{"formula": "Sc3Ti5N8", "sg": "R-3m, #166", "xc": "PBEsol", "enthalpy of formation [eV atom⁻¹]": -1.98}
{"formula": "Fe5GaAl2", "sg": "P4/mmm, #123", "xc": "r2SCAN", "enthalpy of formation [eV atom⁻¹]": 0.01}
{"formula": "CeTiGe3", "sg": "P6_3/mmc, #194", "xc": "r2SCAN", "enthalpy of formation [eV atom⁻¹]": -0.74}
{"formula": "Th2Se3", "sg": "R-3m, #166", "xc": "r2SCAN+rVV10", "enthalpy of formation [eV atom⁻¹]": -1.82, "measured": "Th2Se3 (Pnma): formation enthalpy = -936 kJ/mol (298 K, static bomb calorimetry)"}